First-principles data

regular As-As bond near the Al2O3/As-terminated GaAs(001) interface, 1.0 Å into the GaAs from interface 1, the upper As-terminated (001) face of GaAs against Al2O3, total charge 0, reaction: among the atoms of As-As + HF, a step that breaks As-H and forms As-H / RPBE (remark: one path at one site in one model; not checked against measurements) / initial-state energy on the reaction path, measured from the bare neutral site and isolated HF: -1.19 eV / final-state energy relative to the isolated neutral site and gas-phase HF: -0.70 eV
an O vacancy near the interface of SiO2 on Si0.75Ge0.25(001) strained to Si, 2.0 Å into the amorphous SiO2 from interface 1, total charge 0, reaction: Si-Si + HF → Si-F + H-Si / r²SCAN+rVV10 (remark: one path at one site in one model; may include a change elsewhere in the stack; not checked against measurements) / initial-state energy on the reaction path, measured from the bare neutral site and isolated HF: -0.38 eV / energy of the transition state with respect to the neutral site plus free HF: 0.69 eV / final-state energy relative to the isolated neutral site and gas-phase HF: -1.81 eV
regular Si-N bond near the nitridated SiO2/4H-SiC interface on either polar face of 4H-SiC, 1.6 Å into the amorphous SiO2 from interface 1, the Si face, (0001), of 4H-SiC against nitrided SiO2, total charge 0, reaction: Si-N + HF → Si-F + H-N / r²SCAN+rVV10 (remark: one path at one site in one model; may include a change elsewhere in the stack; not checked against measurements) / initial-state energy on the reaction path, measured from the bare neutral site and isolated HF: -0.55 eV / energy of the transition state with respect to the neutral site plus free HF: 0.66 eV / final-state energy relative to the isolated neutral site and gas-phase HF: -0.64 eV